DFT results

Task: estimate the DFT-HSE06 result for Ba2Ru3O10 (C2/m, monoclinic).
Answer: calculated band gap 0.4 eV

Q: What does DFT-r2SCAN give for Ca2ZnPtO6 (P21/c, monoclinic)?
A: The nearest neighbours (Pt–O) is 1.96 Å, the nearest neighbours (Zn–O) is 2.03 Å and the nearest neighbours (Ca–O) is 2.30 Å.

Q: What does DFT-r2SCAN give for KPb (I41/acd)?
A: The shear modulus is 8.1 GPa, the Young's modulus is 20.2 GPa, the Poisson ratio is 0.24, the density is 5.10 g/cm³, the hydrostatic bulk modulus is 12.9 GPa and the universal anisotropy index is 0.14.

Q: What does DFT-r2SCAN give for BaPd3In (Imma, orthorhombic)?
A: The formation energy is -0.6 eV/atom.

Task: estimate the DFT-r2SCAN result for LaMnNi4H7 (F-43m, cubic).
Answer: magnetisation 0.32 T and spin polarisation at Fermi level 76 %

Task: estimate the DFT-r2SCAN result for Y3Ru2Ga (P4/mmm, tetragonal).
Answer: permittivity at 633 nm (ε1) -2.5 and permittivity at 633 nm (ε2) 15

Task: estimate the r2SCAN shifted to the HSE06 gap result for Cs2SnW3O12 (C2, monoclinic).
Answer: refractive index at 589 nm (along b) 2.04, refractive index at 589 nm (at 51° from c) 2.09 and refractive index at 589 nm (at 17° from a) 2.12

Q: What does DFT-r2SCAN give for Ca3Au2Zn (P4/mmm, tetragonal)?
A: The reflectance (450 nm) is 40 %, the reflectance (550 nm) is 46 %, the reflectance (633 nm) is 72 % and the reflectance (650 nm) is 75 %.